{"compound": "Ge diffusion via Si¹⁺–Si¹⁺–O at the Si(110)/SiO2 interface (model A, entry 61, d(Si–Si) = 2.31 Å, ∠Si–O–Si = 150°) at strain ε = -0.1%", "method": "HSE06", "energy after the jump minus energy before [eV]": 0.120}
{"compound": "Si hopping along O-Si⁴⁺-O at a Si(001)/SiO2 interface, model A (around 31: Si-O-Si 161° and 148°)", "method": "HSE06 (VASP, on a learned potential's structure, mesh: 2)", "energy after the jump minus energy before [eV]": -1.16}
{"compound": "Pb hopping along Si⁰-Ge(for Si²⁺)-O at a rough Si(001)/SiO2 interface (entry 3: Si-Si 2.34 Å, Si-O-Si 128°) at +2.5% strain", "method": "HSE06", "energy after the jump minus energy before [eV]": -1.62}
{"compound": "O hopping along Si³⁺-AlH(for O)-Ge(for Si³⁺) at a Si(110)/SiO2 interface, model D (across 22: Si-O-Si 145°)", "method": "HSE06", "energy after the jump minus energy before [eV]": 1.49}
{"compound": "Si(0)-Si(III)-O hop of H at the interface of (110) silicon with SiO2 (structural model H, entry 52, 2.31 Å Si-Si bond, 146° Si-O-Si angle, strain +1.1%, system charge +1)", "method": "r2SCAN (VASP, on a learned potential's structure)", "energy after the jump minus energy before [eV]": 0.310}
{"compound": "O→Si⁴⁺→O hopping path of O in a-SiO2 (structure B, site 32, θ(Si–O–Si) = 129°, 137°)", "method": "HSE06", "energy after the jump minus energy before [eV]": 0.140}
{"compound": "O–Si⁴⁺–S diffusion pathway (ending at S in place of O) for sulfur around site 31 in amorphous SiO2 (model E, Si–O–Si angles of 120° and 120°)", "method": "HSE06 (VASP, on a learned potential's structure)", "energy after the jump minus energy before [eV]": -0.810, "activation energy for migration [eV]": 1.30}
{"compound": "elementary Pb diffusion step along Si(+1)–O–Si(+4) at crossing 8 (135° Si–O–Si angle) of the model A Si(110)–SiO2 boundary", "method": "HSE06 (CP2K, on relaxed structures, mesh: 1)", "energy after the jump minus energy before [eV]": 1.18}
{"compound": "B hopping along Si²⁺-O-Si²⁺ at a Si(001)/SiO2 interface, model A (across 23: Si-O-Si 148°) at -1.2% strain", "method": "HSE06 (VASP, on a learned potential's structure, mesh: 2)", "energy after the jump minus energy before [eV]": -0.750}
{"compound": "B hopping along Si⁰-Si³⁺-S(for O) at a Si(110)/SiO2 interface, model F (entry 1: Si-Si 2.39 Å, Si-O-Si 120°) at -3.0% strain with charge +1", "method": "HSE06 (VASP, on a learned potential's structure, mesh: 2)", "energy after the jump minus energy before [eV]": -0.320}
{"compound": "palladium atom migrating along Si(III)-Si(III)-O at the interface of (001)-oriented silicon with SiO2 (model B, entry no. 1, Si-Si distance of 2.26 Å and Si-O-Si angle of 123 degrees) at a strain of +1.4 percent", "method": "HSE06", "energy after the jump minus energy before [eV]": 1.24, "activation energy for migration [eV]": 1.25}
{"compound": "S hopping along Si⁴⁺-O-Al(for Si⁴⁺) in amorphous SiO2, model B (across 2: Si-O-Si 117°) at -2.1% strain with charge -1", "method": "r2SCAN (CP2K, relaxed, arrangements: 3, cutoff ry: 1600, force limit: 0.015)", "energy after the jump minus energy before [eV]": -0.150}
{"compound": "Ge jump along Si(0)–Si(II)–NH (NH in place of O) in Si(001)/SiO2 interface model A (entry 19, d(Si–Si) = 2.35 Å, ∠Si–O–Si = 139°)", "method": "HSE06 (CP2K, on relaxed structures, arrangements: 3)", "energy after the jump minus energy before [eV]": -0.330}
{"compound": "Sb hopping along Si³⁺-O-Si⁴⁺ at a Si(110)/SiO2 interface, model C (across 5: Si-O-Si 132°)", "method": "HSE06 (VASP, on a learned potential's structure, mesh: 2)", "energy after the jump minus energy before [eV]": -0.06}
{"compound": "N diffusing along the O-Si(IV)-O linkage in vitreous SiO2 (model A, around site 80, Si-O-Si bridging angles 138° and 171°)", "method": "HSE06", "energy after the jump minus energy before [eV]": 0.250}
{"compound": "Ge hopping along Si⁴⁺-S(for O)-Si⁴⁺ in amorphous SiO2, model A (across 9: Si-O-Si 128°) at -3.9% strain with charge +1", "method": "HSE06", "energy after the jump minus energy before [eV]": 0.330}
{"compound": "As jump across Si(II)-O-Si(III) bridge no. 30 (bond angle 171°) of a rough SiO2/Si(001) interface at a strain of +6.0%", "method": "HSE06", "energy after the jump minus energy before [eV]": 0.000, "activation energy for migration [eV]": 1.84}
{"compound": "Sn hop across Si-O-Si unit no. 9 (129°), along Si(IV)-S-Si(IV) formed by S-for-O substitution, in SiO2 glass (model B, strain -3.9%, total charge +1)", "method": "HSE06", "energy after the jump minus energy before [eV]": -2.44}
{"compound": "interfacial Si diffusion step in Ge-substituted Si(001)/SiO2 model A (route Si³⁺–Ge–Si⁴⁺, Ge at the O position, across #2, θ(Si–O–Si) = 124°)", "method": "r2SCAN (CP2K, on a learned potential's structure)", "energy after the jump minus energy before [eV]": 1.20}
{"compound": "B hopping along Si³⁺-Si³⁺-Se(for O) at a thick Si(001)/SiO2 interface, model G (entry 3: Si-Si 2.28 Å, Si-O-Si 126°)", "method": "r2SCAN (VASP, relaxed, arrangements: 6, force limit: 0.02, spin orbit: False)", "energy after the jump minus energy before [eV]": 0.850}
{"compound": "P hopping along O-Si⁴⁺-O in amorphous SiO2, model D (around 128: Si-O-Si 150° and 133°)", "method": "PET-MAD (a learned potential)", "energy after the jump minus energy before [eV]": -1.66}
{"compound": "O–Si(IV)–O jump of carbon around site 100 (∠Si–O–Si = 144° and 140°) in model A of amorphous SiO2 strained by +0.2%", "method": "HSE06", "energy after the jump minus energy before [eV]": -0.130, "activation energy for migration [eV]": 2.47}
{"compound": "Ga hop across Si-O-Si unit no. 47 (167°), along Si(IV)-O-Si(IV), in SiO2 glass with an oxygen monovacancy", "method": "HSE06 (VASP, on relaxed structures, arrangements: 3)", "energy after the jump minus energy before [eV]": -0.130}
{"compound": "Pt hopping along O-Si⁴⁺-O at a Si(110)/SiO2 interface, model G (around 18: Si-O-Si 137° and 153°) at -0.1% strain", "method": "PET-MAD (a learned potential)", "energy after the jump minus energy before [eV]": 1.34}